Computed values

With DFT-HSE06, we obtain for Al-site Pb in CuAu-ordered GaAlAs₂ (alloy with an ordered atomic arrangement) a Pb–As nearest-neighbour bond length for charge +1 of 2.64 Å, a distance of the Pb atom from the lattice site, charge +1 of 0.02 Å, a Pb–As nearest-neighbour bond length for charge -1 of 2.79 Å and a distance of the Pb atom from the lattice site, charge -1 of 0.51 Å.